First-principles data

Crystal; Symmetry; Method; Remark; Energy of formation [eV per atom]; measured
HgAg₄; Immm; SevenNet-l3i5 (machine-learned potential); -; 0.02; -
LiAg₄; Immm; PBEsol; -; -0.09; -
Zr₂RuPt₃Si₄; P4̄m2; HSE06; doubtful: it includes the strain energy of another functional's geometry; -1.09; -
CBrN; P4/nmm; r²SCAN+D3(BJ); -; 0.39; CBrN (Pmmn): formation enthalpy = 33.58 kcal/mol (298 K)